DFT results

## Ba3Fe10SnO20 in C2/m, (100) surface
r2SCAN meta-GGA results
E_ads of intact CH4 with the calculation's own functional: -0.18 eV